{"formula": "substitutional Nb at the Cu site 1.0 Å below the Al-terminated θ-CuAl2(001) surface", "xc": "r2SCAN+rVV10 on rescaled rev-vdW-DF2 geometries", "remark": "the same calculation in rev-vdW-DF2 missed its lab check on pure metals; reference state: a whole plane shifted sideways, so it may depend on the slab's size", "E_seg (vs. equivalent site 3.5 Å deep, negative when this site is preferred) [eV]": -0.84}
{"formula": "one hydrogen atom incorporated on the cobalt sublattice of CoSi at 0.1 Å below the Co/Si-terminated (100) face", "case": "H against the vacancy wall, formation of the vacancy counted", "xc": "rev-vdW-DF2", "remark": "this method missed its lab check on pure metals", "E_seg (vs. equivalent site 4.3 Å deep, negative when this site is preferred) [eV]": -1.36}
{"formula": "Pt", "sg": "Fm-3m", "case": "H interstitial at the (111) coherent twin boundary", "xc": "r²SCAN", "remark": "not checked against measurements", "segregation energy for the most stable site in the planar fault, with negative values meaning binding [eV]": -0.074}
{"formula": "HfN", "sg": "Fm-3m", "case": "Sc on Hf's site at the coherent twin boundary through the cations on (111)", "xc": "RPBE on r2SCAN geometries", "remark": "not checked against measurements", "segregation energy at the site closest to the fault plane (negative = bound) [eV]": 0.355, "minimum segregation energy among sites near the fault, negative if attractive [eV]": 0.000}
{"formula": "Sc substituting for one Rh atom in the first layer of the Rh(110) surface", "xc": "BEEF-vdW on rescaled rev-vdW-DF2 geometries", "remark": "the same calculation in rev-vdW-DF2 missed its lab check on pure metals; reference state: run without spin, though it may be magnetic", "E_seg (vs. equivalent site 5.2 Å deep, negative when this site is preferred) [eV]": -0.61}
{"formula": "Ag", "sg": "Fm-3m", "case": "substitutional La solute on the Ag site at a coherent (111) twin boundary", "xc": "PBEsol on rescaled r2SCAN geometries (VASP)", "remark": "not checked against measurements", "segregation energy at the site closest to the fault plane (negative = bound) [eV]": -0.020, "minimum segregation energy among sites near the fault, negative if attractive [eV]": -0.030}
{"formula": "ZnO", "sg": "P63mc", "case": "Zn-site Mn at an IDB* on the (10-10) plane, q = 0", "xc": "r²SCAN", "remark": "not checked against measurements", "segregation energy at the site closest to the fault plane (negative = bound) [eV]": -0.014}
{"formula": "Nb_Si defect 3.1 Å beneath the Ni-terminated (100) surface of δ-Ni2Si", "case": "indexed with b < a < c", "xc": "RPBE on rescaled rev-vdW-DF2 geometries", "remark": "the same calculation in rev-vdW-DF2 missed its lab check on pure metals; reference state: metastable, as a structure with a displaced host atom lies lower", "E_seg (vs. equivalent site 3.5 Å deep, negative when this site is preferred) [eV]": -0.05}
{"formula": "Hf", "sg": "P63/mmc", "case": "Ag replacing Hf at the I2 fault, (0001) plane,", "xc": "PBEsol on r2SCAN geometries", "remark": "not checked against measurements", "segregation energy at the site closest to the fault plane (negative = bound) [eV]": -0.206}
{"formula": "BP", "sg": "F-43m", "case": "Li interstitial at the (111) coherent twin boundary, twinned by rotation, not reflection, net charge +1", "xc": "HSE06 on r2SCAN geometries (VASP)", "remark": "not checked against measurements; uncertain by about 0.005 eV from the potential step across the fault", "minimum segregation energy over sites in the planar fault, for the side of the polar fault on which the defect has the lower energy, negative if bound to the fault [eV]": 0.014}
{"formula": "SiC", "sg": "P63mc", "case": "interstitial Cu at the single Shockley stacking fault (4,2) on (0001), 6H polytype, Zhdanov numbers counted towards the Si face, charge +1", "xc": "HSE06 on r2SCAN geometries", "remark": "not checked against measurements", "segregation energy E_fault − E_far for the lowest site near the polar fault's middle, with E_far taken on the side where the guest's energy is lower [eV]": -0.002}
{"formula": "GaP", "sg": "F-43m", "case": "Cu interstitial at the (111) coherent twin boundary, twinned by rotation, not reflection, net charge +1", "xc": "PBEsol on rescaled r2SCAN geometries (VASP)", "remark": "not checked against measurements; uncertain by about 0.005 eV from the potential step across the fault", "minimum segregation energy over sites in the planar fault, for the side of the polar fault on which the defect has the lower energy, negative if bound to the fault [eV]": -0.019}
{"formula": "As_Ti defect at a depth of 4.2 Å in Si-terminated C49-TiSi2(021)", "case": "a shortest, c intermediate, b longest axis", "xc": "rev-vdW-DF2", "remark": "this method missed its lab check on pure metals; the real surface would probably be partly covered by its own adatoms; reference state: metastable, as a structure with a displaced host atom lies lower", "E_seg (vs. equivalent site 4.5 Å deep, negative when this site is preferred) [eV]": 0.22}
{"formula": "Zr", "sg": "P63/mmc", "case": "Mn replacing Zr at the I2 fault, (0001) plane,", "xc": "RPBE on r2SCAN geometries", "remark": "not checked against measurements", "segregation energy at the site closest to the fault plane (negative = bound) [eV]": -0.012, "minimum segregation energy among sites near the fault, negative if attractive [eV]": -0.087}
{"formula": "Al3Sc", "sg": "Pm-3m", "case": "Fe replacing Sc at an intrinsic superlattice stacking fault with (111) fault plane, fault vector 1/3[-1-12]", "xc": "PBEsol on r2SCAN geometries", "remark": "not checked against measurements; the reference site may not be converged", "segregation energy at the site closest to the fault plane (negative = bound) [eV]": -0.331, "segregation energy E_seg on the site near the fault with the lowest r2SCAN energy, which this method does not place lowest, negative when bound [eV]": -0.298}
{"formula": "As_Al in NiAl(100) (Al termination, depth 2.9 Å)", "xc": "BEEF-vdW on rescaled rev-vdW-DF2 geometries", "remark": "the same calculation in rev-vdW-DF2 missed its lab check on pure metals; reference state: run without spin, though it may be magnetic", "E_seg (vs. equivalent site 5.7 Å deep, negative when this site is preferred) [eV]": -0.03}